Crystal, System, Method, Remark, Log10 of the rate constant of the reaction from the adsorbed state in s⁻¹ (250 °C)
a-HfO2 (6.7 OH/nm²), "reaction O-H* + HfCpCl3 → O-HfCl3* + CpH (HfCpCl3 = trichloro(cyclopentadienyl)hafnium) at a full inhibitor layer of butanethiol (bound by BuSH + OH* → C4H9S* + H2O; 3.3 per nm²), 1.19 nm² periodic slab, gas held at 10 Pa", transition-state theory on HSE06-D3(BJ)//r2SCAN+rVV10, not checked against measurements; an unconfirmed saddle; one patch of a glass that a learned potential made; with estimated vibrations, -8.9